Calculated properties

Pd3Au3Ag3InSn5 [R3, No. 146]
functional: PET-OMat-S (machine-learned potential)
remark: doubtful: the cell and its end members may not have kept one structure
energy of mixing from PdAuAgSn2 and PdAuAgIn2 in the P3m1 structure: 1.716 meV/atom